[PBE0-D3(BJ)/SMD//B3LYP-D4 with 12 explicit outer waters] formation of [Ba(C2H4O7P2)(H2O)4]²⁻ and 5 H2O from aqueous [Ba(H2O)9]²⁺ and C2H4O7P2⁴⁻, ligand, in any protonation state: 1-hydroxyethane-1,1-diphosphonate (remark: the same calculation in ωB97M-V/SMD missed its lab check; the method's mean absolute error on like measurements is 3.3 log units): log K for binding at 25 °C = 9.1
[PBE0-D3(BJ)/SMD//B3LYP-D4 with 12 explicit outer waters] Cl⁻ coordination to the [SnCl(H2O)3]⁺ cation in water, giving neutral [SnCl2(H2O)] with loss of 2 H2O (remark: the same calculation in ωB97M-V/SMD missed its lab check; the method's mean absolute error on like measurements is 3.3 log units): log K for binding at 25 °C = 2.8
[LC-ωPBE-D3(BJ)/SMD//B3LYP-D4 with no outer waters] aqueous equilibrium [Ce(H2O)9]⁴⁺ + NO3⁻ ⇌ [Ce(NO3)(H2O)8]³⁺ + H2O, ligand, in any protonation state: nitrate (remark: the same calculation in ωB97M-V/SMD missed its lab check; the method's mean absolute error on like measurements is 10.4 log units): log K for binding at 25 °C = 2.0
[PBE0-D3(BJ)/SMD//B3LYP-D4 with no outer waters] formation of the neutral aqueous complex [RhCl3(H2O)3] from [RhCl2(H2O)4]⁺ and Cl⁻ with release of H2O (remark: the same calculation in ωB97M-V/SMD missed its lab check; the method's mean absolute error on like measurements is 10.0 log units): log K for binding at 25 °C = 11.2
[ωB97M-V/SMD//B3LYP-D4 with 12 explicit outer waters plus a DLPNO-CCSD(T) correction found without them] aqueous-phase reaction [Cd(C2H8N2)(H2O)4]²⁺ + C2H8N2 → [Cd(C2H8N2)2(H2O)2]²⁺ + 2 H2O, ligand, in any protonation state: ethylenediamine (remark: the same calculation in ωB97M-V/SMD missed its lab check; the method's mean absolute error on like measurements is 2.3 log units; a structure keeps a stray imaginary mode): log K for binding at 25 °C = 7.9
[LC-ωPBE-D3(BJ)/SMD//B3LYP-D4 with no outer waters] aqueous-phase reaction [Cu(H2O)6]²⁺ + C10H8N2 → [Cu(C10H8N2)(H2O)4]²⁺ + 2 H2O, ligand, in any protonation state: 2,2′-bipyridine (remark: the same calculation in ωB97M-V/SMD missed its lab check; the method's mean absolute error on like measurements is 10.4 log units): log K for binding at 25 °C = 19.2
[LC-ωPBE-D3(BJ)/SMD//B3LYP-D4 with no outer waters] reaction [Ce(SO4)(H2O)7]²⁺ + SO4²⁻ ⇌ [Ce(SO4)2(H2O)5] + 2 H2O in aqueous solution, ligand, in any protonation state: sulfate (remark: the same calculation in ωB97M-V/SMD missed its lab check; the method's mean absolute error on like measurements is 10.4 log units): log K for binding at 25 °C = 17.5
[ωB97M-V/SMD//B3LYP-D4 with no outer waters] aqueous equilibrium [Ga(C6H4O2)2(H2O)]⁻ + C6H4O2²⁻ ⇌ [Ga(C6H4O2)3]³⁻ + H2O, ligand, in any protonation state: catecholate (remark: this method missed its lab check; the method's mean absolute error on like measurements is 9.3 log units): log K for binding at 25 °C = 20.7, standard-state reaction Gibbs free energy (25 °C) = -118.0 kJ mol⁻¹
[PBE0-D3(BJ)/SMD//B3LYP-D4 with 12 explicit outer waters] reaction [Ge(H2O)4]²⁺ + C2O4²⁻ ⇌ [Ge(C2O4)(H2O)] + 3 H2O in aqueous solution, ligand, in any protonation state: oxalate (remark: the same calculation in ωB97M-V/SMD missed its lab check; the method's mean absolute error on like measurements is 3.3 log units): log K for binding at 25 °C = 12.2
[ωB97M-V/SMD//B3LYP-D4 with 12 explicit outer waters] reaction [Co(H2O)6]²⁺ + C5H7NO4²⁻ ⇌ [Co(C5H7NO4)(H2O)3] + 3 H2O in aqueous solution, ligand, in any protonation state: L-glutamate (remark: this method missed its lab check; the method's mean absolute error on like measurements is 2.5 log units): log K for binding at 25 °C = 10.0, standard-state reaction Gibbs free energy (25 °C) = -57.3 kJ mol⁻¹
[ωB97M-V/C-PCM//B3LYP-D4 with no outer waters] formation of [Mn(C10H12N2O8)(H2O)]²⁻ and 5 H2O from aqueous [Mn(H2O)6]²⁺ and C10H12N2O8⁴⁻, ligand, in any protonation state: ethylenediaminetetraacetate (remark: the same calculation in ωB97M-V/SMD missed its lab check): log K for binding at 25 °C = 52.9
[LC-ωPBE-D3(BJ)/SMD//B3LYP-D4 with no outer waters] reaction [VO(H2O)5]²⁺ + C2O4²⁻ ⇌ [VO(C2O4)(H2O)3] + 2 H2O in aqueous solution, ligand, in any protonation state: oxalate (remark: the same calculation in ωB97M-V/SMD missed its lab check; the method's mean absolute error on like measurements is 10.4 log units): log K for binding at 25 °C = 21.8
[PBE0-D3(BJ)/SMD//B3LYP-D4 with no outer waters] formation of the neutral aqueous complex [NiI2(H2O)4] from [NiI(H2O)5]⁺ and I⁻ with release of H2O (remark: the same calculation in ωB97M-V/SMD missed its lab check; the method's mean absolute error on like measurements is 10.0 log units): log K for binding at 25 °C = 1.8
[ωB97M-V/C-PCM//B3LYP-D4 with no outer waters] H2PO4⁻ binding to [V(H2O)6]³⁺ in water (giving [V(H2PO4)(H2O)5]²⁺ + H2O), ligand, in any protonation state: phosphate (remark: the same calculation in ωB97M-V/SMD missed its lab check): log K for binding at 25 °C = 19.1
[PBE0-D3(BJ)/SMD//B3LYP-D4 with no outer waters] reaction [Ge(H2O)4]²⁺ + C6H4O2²⁻ ⇌ [Ge(C6H4O2)(H2O)] + 3 H2O in aqueous solution, ligand, in any protonation state: catecholate (remark: the same calculation in ωB97M-V/SMD missed its lab check; the method's mean absolute error on like measurements is 10.0 log units): log K for binding at 25 °C = 52.2
[LC-ωPBE-D3(BJ)/SMD//B3LYP-D4 with no outer waters] formation of [Pt(NO3)2(H2O)2] from [Pt(NO3)(H2O)3]⁺ and NO3⁻ in aqueous solution with loss of H2O, ligand, in any protonation state: nitrate (remark: the same calculation in ωB97M-V/SMD missed its lab check; the method's mean absolute error on like measurements is 10.4 log units): log K for binding at 25 °C = 2.3
[r2SCAN-D4/SMD//B3LYP-D4 with 12 explicit outer waters] the aqueous equilibrium [Hg(H2O)6]²⁺ + Br⁻ ⇌ [HgBr(H2O)5]⁺ + H2O (remark: the same calculation in ωB97M-V/SMD missed its lab check; the method's mean absolute error on like measurements is 2.9 log units): log K for binding at 25 °C = 8.2
[PBE0-D3(BJ)/SMD//B3LYP-D4 with no outer waters] the aqueous equilibrium [Ru(H2PO4)2(H2O)4]⁺ + H2PO4⁻ ⇌ [Ru(H2PO4)3(H2O)3] + H2O, ligand, in any protonation state: phosphate (remark: the same calculation in ωB97M-V/SMD missed its lab check; the method's mean absolute error on like measurements is 10.0 log units): log K for binding at 25 °C = 8.1
[ωB97M-V/SMD//B3LYP-D4 with 12 explicit outer waters] aqueous-phase reaction [Zn(H2O)6]²⁺ + C4H13N3 → [Zn(C4H13N3)(H2O)3]²⁺ + 3 H2O, ligand, in any protonation state: diethylenetriamine (remark: this method missed its lab check; the method's mean absolute error on like measurements is 2.5 log units): log K for binding at 25 °C = 12.7, standard-state reaction Gibbs free energy (25 °C) = -72.5 kJ mol⁻¹
[PBE0-D3(BJ)/SMD//B3LYP-D4 with 12 explicit outer waters] ligand substitution in water (C3H2O4²⁻ + [Mo(H2O)6]³⁺ ⇌ [Mo(C3H2O4)(H2O)4]⁺ + 2 H2O), ligand, in any protonation state: malonate (remark: the same calculation in ωB97M-V/SMD missed its lab check; the method's mean absolute error on like measurements is 3.3 log units): log K for binding at 25 °C = 17.7
[ωB97M-V/C-PCM//B3LYP-D4 with no outer waters] the aqueous equilibrium [Sr(H2O)9]²⁺ + C10H12N2O8⁴⁻ ⇌ [Sr(C10H12N2O8)(H2O)3]²⁻ + 6 H2O, ligand, in any protonation state: ethylenediaminetetraacetate (remark: the same calculation in ωB97M-V/SMD missed its lab check): log K for binding at 25 °C = 32.7
[r2SCAN-D4/SMD//B3LYP-D4 with 12 explicit outer waters] reaction of [Ru(C2H4NO2)(H2O)4]⁺ with C2H4NO2⁻ in water yielding dissolved [Ru(C2H4NO2)2(H2O)2] plus 2 H2O, ligand, in any protonation state: glycinate (remark: the same calculation in ωB97M-V/SMD missed its lab check; the method's mean absolute error on like measurements is 2.9 log units): log K for binding at 25 °C = 12.3
[ωB97M-V/C-PCM//B3LYP-D4 with no outer waters] C3H3N2⁻ binding to [Rh(H2O)6]³⁺ in water (giving [Rh(C3H4N2)(OH)(H2O)4]²⁺ + H2O), ligand, in any protonation state: imidazole (remark: the same calculation in ωB97M-V/SMD missed its lab check): log K for binding at 25 °C = 45.6
[r2SCAN-D4/SMD//B3LYP-D4 with 12 explicit outer waters] aqueous complex formation ([Zn(H2O)6]^2+ + C6H12NO4^- = [Zn(C6H12NO4)(H2O)2]^+ + 4 H2O), ligand, in any protonation state: bicinate (remark: the same calculation in ωB97M-V/SMD missed its lab check; the method's mean absolute error on like measurements is 2.9 log units): log K for binding at 25 °C = 10.5
[ωB97M-V/SMD//B3LYP-D4 with no outer waters] formation of [Mn(NO3)2(H2O)4] from [Mn(NO3)(H2O)5]⁺ and NO3⁻ in aqueous solution with loss of H2O, ligand, in any protonation state: nitrate (remark: this method missed its lab check; the method's mean absolute error on like measurements is 9.3 log units): log K for binding at 25 °C = 1.4, standard-state reaction Gibbs free energy (25 °C) = -7.9 kJ mol⁻¹
[ωB97M-V/SMD//B3LYP-D4 with no outer waters] Au(NO3)(H2O)(aq) + NO3⁻ = Au(NO3)2⁻ + H2O, ligand, in any protonation state: nitrate (remark: this method missed its lab check; the method's mean absolute error on like measurements is 9.3 log units): log K for binding at 25 °C = 1.1, standard-state reaction Gibbs free energy (25 °C) = -6.5 kJ mol⁻¹
[r2SCAN-D4/SMD//B3LYP-D4 with no outer waters] aqueous-phase conversion of [Ce(H2O)8]³⁺ to [Ce(SO3)(H2O)7]⁺ by uptake of SO3²⁻ and loss of H2O, ligand, in any protonation state: sulfite (remark: the same calculation in ωB97M-V/SMD missed its lab check; the method's mean absolute error on like measurements is 10.1 log units; Ce's f orbital was held fixed, which can move it by several kJ/mol): log K for binding at 25 °C = 18.3
[ωB97M-V/SMD//B3LYP-D4 with no outer waters] the aqueous equilibrium [Mn(H2O)6]³⁺ + HPO4²⁻ ⇌ [Mn(H2PO4)(OH)(H2O)4]⁺ + H2O, ligand, in any protonation state: phosphate (remark: this method missed its lab check; the method's mean absolute error on like measurements is 9.3 log units): log K for binding at 25 °C = 34.0, standard-state reaction Gibbs free energy (25 °C) = -194.2 kJ mol⁻¹
[ωB97M-V/SMD//B3LYP-D4 with 12 explicit outer waters] formation of the neutral aqueous complex [HfF4(H2O)4] from [HfF3(H2O)5]⁺ and F⁻ with release of H2O (remark: this method missed its lab check; the method's mean absolute error on like measurements is 2.5 log units): log K for binding at 25 °C = 3.8, standard-state reaction Gibbs free energy (25 °C) = -21.9 kJ mol⁻¹
[ωB97M-V/C-PCM//B3LYP-D4 with no outer waters] reaction [Cr(H3SiO4)(H2O)5]²⁺ + H3SiO4⁻ ⇌ [Cr(H3SiO4)2(H2O)4]⁺ + H2O in aqueous solution, ligand, in any protonation state: silicate (remark: the same calculation in ωB97M-V/SMD missed its lab check): log K for binding at 25 °C = 25.8
[PBE0-D3(BJ)/SMD//B3LYP-D4 with 12 explicit outer waters] aqueous complex formation ([La(H2PO4)(H2O)8]^2+ + H2PO4^- = [La(H2PO4)2(H2O)6]^+ + 2 H2O), ligand, in any protonation state: phosphate (remark: the same calculation in ωB97M-V/SMD missed its lab check; the method's mean absolute error on like measurements is 3.3 log units): log K for binding at 25 °C = 4.9
[LC-ωPBE-D3(BJ)/SMD//B3LYP-D4 with no outer waters] aqueous equilibrium [Pd(SO4)(H2O)3] + SO4²⁻ ⇌ [Pd(SO4)2(H2O)2]²⁻ + H2O, ligand, in any protonation state: sulfate (remark: the same calculation in ωB97M-V/SMD missed its lab check; the method's mean absolute error on like measurements is 10.4 log units): log K for binding at 25 °C = 9.5